DFT results

Calculations on ZrTiRh (Imma, no. 74) with r2SCAN yield a ħω_p of 3.32 eV, a √⟨v_F²⟩ of 3.19 ×10⁵ m/s, an electrical resistivity times electron MFP of 15.0 ×10⁻¹⁶ Ω m², a smallest intraband plasma frequency of 3.23 eV, a maximum plasma frequency of 3.47 eV and a best-axis ρλ of 13.7 ×10⁻¹⁶ Ω m².
With r2SCAN, we obtain for TlIrOsO6 (Imma, no. 74) a total DOS at the Fermi energy calculated with SOC of 0.51 per eV per atom.
Calculations on V12CrGa3 (Pmmm, no. 47) with r2SCAN (remark: metallic, and in good metals electrons carry most of the heat) yield a bulk-to-shear modulus ratio of 2.17, a vl of 6.40 km/s, a transverse acoustic velocity of 3.42 km/s, an average sound velocity of 3.82 km/s, a θD of 479 K and a minimum lattice thermal conductivity of 1.3 W/(m K).
Calculations on Ti3Co (Pnma, no. 62) with r2SCAN yield an average Bader charge of Ti of 0.69 e and an average Bader charge of Co of -2.07 e.